DFT results

- Al4CS2O2 (space group Cmc21): HSE (remark: doubtful: the cell and its end members may not have kept one structure) energy of mixing from Al4CO4 and Al4CS4 in the Cmc21 structure 114.7 meV/atom